First-principles data

Q: What does rev-vdW-DF2 give for NH₃ adsorbed on Mo(321) with a precoverage of 3.0 (CH₃)₃CN nm⁻² (1.67 nm² cell) (remark: the layer rearranges into a lower form than its reference; the search may have missed a lower arrangement of the layer)?
A: The nearest-neighbour N_ads–Mo_surf distance is 2.32 Å and the longest N-H bond length in the adsorbate is 1.03 Å.

Task: estimate the rev-vdW-DF2 result for SiH₃N(CH₃)₂(ads) on Si-terminated t-MoSi₂(112) (Mo precoverage = 19.4 nm⁻²) (1.24 nm² cell) (remark: the surface itself rearranges; the layer rearranges into a lower form than its reference; an adsorbed state may be short-lived; it may split as it lands).
Answer: nearest-neighbour N_ads–Mo_surf distance 2.19 Å, nearest-neighbour Si_ads–Mo_surf distance 2.68 Å, nearest-neighbour H_ads–Mo_surf distance 1.81 Å, r(C–N) within the adsorbate 1.48 Å, r(N–Si) within the adsorbate 1.89 Å and longest Si-H bond length in the adsorbate 1.79 Å